Calculated properties

HSE06 hybrid DFT predicts that CaPbHfTiO6 (Pm) has a computed E_gap of 4.3 eV.